At the r2SCAN level, a Zn atom (bonded to 4 O at 1.88 to 2.07 Å) in amorphous In-Zn oxide (In:Zn = 1:1) (defect-free, quenched sample 6) (remark: such values missed their lab check; a learned potential made the glass) shows a quadrupole coupling C_Q of ⁶⁷Zn of -30.8 MHz and a field-gradient asymmetry η of 0.33.
According to HSE06 (relaxed in HSE06) + transition-state theory with r²SCAN prefactors, interstitial H in amorphous In-Si-Zn oxide (In:Si:Zn = 3:1:2) (145-atom sample no. 6) (remark: a learned potential made the glass; the activation energy is too high, to judge by measurements on In-Ga-Zn oxides) has an activation energy of the defect's diffusivity (charge +1, 100 to 400 °C) of 1.06 eV and a log10 of the diffusivity's Arrhenius prefactor in cm²/s (charge +1, 100 to 400 °C) of -1.8.